First-principles data

- free-standing ZrO2 slab (parent phase: antipolar orthorhombic Pbca, orientation: (001), cation layers: 6), Miller indices based on a 10.1 × 5.3 × 5.1 Å unit cell, unpassivated, 1 Sr_Zr + 1 V_O per 53 Å² cell, Sr in the surface cation layer: r²SCAN+rVV10 (remark: not checked against measurements) mean effective coordination number of Sr 3.9, mean bond length of Sr 2.446 Å, mean Bader charge of Sr 1.66 e, shortest distance from Sr to O vacancy 2.28 Å, mean change in the bond vectors far from the dopants 0.03 Å